Calculated properties

Within DFT (r2SCAN), B1 Pt3 Y1 (space group #99) is found to have an elastic shear modulus of 63 GPa and an elastic modulus of 170 GPa. As5 Cd1 Cu1 Ge3 (space group #1) was studied in r2SCAN+rVV10, where its elastic shear modulus equals 37 GPa and its elastic modulus equals 95 GPa. Within r2SCAN+rVV10, LiIrIn2 (space group Fm-3m) is found to have an elastic shear modulus of 44 GPa and an elastic modulus of 118 GPa. TlBr3 (space group Cccm) was studied in DFT (r2SCAN), where its elastic shear modulus equals 5 GPa and its elastic modulus equals 12 GPa. Pd2HfSe2S4 (space group P-3m1) was studied in r2SCAN+rVV10, where its elastic shear modulus equals 20 GPa and its elastic modulus equals 52 GPa. As1 Ca2 Lu2 Na1 S4 (space group #12) was studied in DFT (r2SCAN), where its elastic shear modulus equals 45 GPa and its elastic modulus equals 109 GPa. calcium pyrovanadate (space group #12) was studied in DFT (r2SCAN), where its elastic shear modulus equals 32 GPa and its elastic modulus equals 84 GPa. WP (space group I41md) was studied in DFT (r2SCAN), where its elastic shear modulus equals 129 GPa and its elastic modulus equals 332 GPa. Within r2SCAN+rVV10, Cl4 Cs6 F30 O1 Re1 Ta5 (space group #1) is found to have an elastic shear modulus of 6 GPa and an elastic modulus of 15 GPa. Within r2SCAN+rVV10, Cu1 Li2 P1 (space group #216) is found to have an elastic shear modulus of 56 GPa and an elastic modulus of 136 GPa. Ba4 Ge2 Li1 N5 O1 (space group #1) was studied in DFT (r2SCAN), where its elastic shear modulus equals 23 GPa and its elastic modulus equals 63 GPa. Ag1 S2 Sc1 (space group #160) was studied in r2SCAN+rVV10, where its elastic shear modulus equals 19 GPa and its elastic modulus equals 53 GPa.